LDA gives Ta2RuFe in P4/mmm (on the lattice of V2RuFe) a net spin moment of 0.23 μ_B/atom.

PBEsol predicts that Ba2PrSbO6 in Fm-3m has a net spin moment of 0.20 μ_B/atom.